DFT results

Task: estimate the r2SCAN+rVV10 result for orthorhombic ordered CaMnSb0.5As1.5 (Pmn21).
Answer: volume 22 Å³/atom

Task: estimate the r2SCAN+U result for monoclinic Co4Sr4O9 (P2/m).
Answer: volume 14 Å³/atom

Task: estimate the r2SCAN result for antifluorite K2PtCl6 (Fm-3m).
Answer: bulk modulus 17 GPa

Task: estimate the r2SCAN+rVV10 result for trigonal RhSCl (P-3m1).
Answer: net magnetic moment 0.0 μB/atom

Task: estimate the HSE06 result for cubic Ag3Cl2 (F-43m).
Answer: computed band gap 2.8 eV

Q: What does r2SCAN give for orthorhombic perovskite CoCaO3?
A: The computed band gap is 0.0 eV.

Task: estimate the r2SCAN+U result for trigonal Cr2AgLiO4 (P-3m1).
Answer: lead of parallel spins with both orders on one structure -29.3 meV per magnetic atom, change of the lead of parallel spins for each 1% more volume 3.42 meV per magnetic atom, excess volume of parallel spins over the opposed order 0.87 %, size of the moments with parallel spins over that in the opposed order 1.02, share of the antiparallel order's lead that 1% more volume takes away 11.7 % and lead of the antiparallel order, with both orders on one structure 29 meV per magnetic atom

Task: estimate the r2SCAN+U result for HgNiF5 (C2/c).
Answer: net magnetic moment 0.0 μB/atom